{"formula": "amorphous In-Zn-O with In:Zn = 1:2", "case": "O atom (of a hydroxyl; neighbours Zn at 2.04 Å (which has 4 O), In at 2.16 Å (6 O), Zn at 2.20 Å (5 O); H at 0.974 Å; 0.97 Å from the defect) at interstitial H (charge +1; as a hydroxyl; nearest metals Zn at 2.4 Å, Zn at 2.5 Å, Zn at 2.5 Å, In at 2.6 Å and Zn at 2.6 Å)", "xc": "LAK with a full core hole on r2SCAN geometries", "remark": "such values missed their lab check; a learned potential made the glass", "defect-induced shift of the same atom's O K-edge onset [eV]": 2.11, "shift in the center of gravity of the O K-edge absorption relative to the same atom without the defect [eV]": 0.96}
{"formula": "amorphous InGaZnO4 (cooled at 3 K/ps)", "case": "O atom (neighbours Ga at 1.88 Å (which has 4 O), Zn at 1.93 Å (4 O), Zn at 2.08 Å (4 O), Zn at 2.11 Å (4 O); 2.5 Å from the defect) at an O vacancy (charge +2; the missing O was bonded to 1 In, 1 Ga and 2 Zn; nearest metals Zn at 2.1 Å, In at 2.2 Å, Zn at 2.3 Å, Ga at 2.6 Å and Ga at 3.6 Å)", "xc": "r2SCAN with a full core hole", "remark": "such values missed their lab check; a learned potential made the glass; includes a lasting rearrangement of the glass", "defect-induced shift of the same atom's O K-edge onset [eV]": -0.10, "shift in the center of gravity of the O K-edge absorption relative to the same atom without the defect [eV]": -0.05}
{"formula": "amorphous In-Ga-Zn oxide (In:Ga:Zn = 1:4:1)", "case": "O atom (of a hydroxyl; neighbours Ga at 1.90 Å (which has 4 O), Ga at 2.05 Å (5 O); H at 0.984 Å; 0.98 Å from the defect) at interstitial H (charge +1; as a hydroxyl; nearest metals Ga at 2.4 Å, Ga at 2.4 Å, Ga at 2.8 Å, Zn at 3.0 Å and Ga at 3.1 Å)", "xc": "r2SCAN with a full core hole", "remark": "such values missed their lab check; a learned potential made the glass", "defect-induced shift of the same atom's O K-edge onset [eV]": 1.74, "shift in the center of gravity of the O K-edge absorption relative to the same atom without the defect [eV]": 0.53}
{"formula": "amorphous In-Ga-Zn oxide (In:Ga:Zn = 3:1:1)", "case": "O atom (neighbours Zn at 2.05 Å (which has 4 O), Zn at 2.08 Å (4 O), In at 2.10 Å (5 O), In at 2.16 Å (4 O); 2.46 Å from the defect) at an O vacancy (charge +2; the missing O was bonded to 3 In and 1 Zn; nearest metals In at 2.5 Å, In at 2.6 Å, Zn at 2.7 Å, In at 2.9 Å and In at 3.4 Å)", "xc": "LAK with a full core hole on r2SCAN geometries", "remark": "such values missed their lab check; a learned potential made the glass", "defect-induced shift of the same atom's O K-edge onset [eV]": -0.06, "shift in the center of gravity of the O K-edge absorption relative to the same atom without the defect [eV]": -0.13}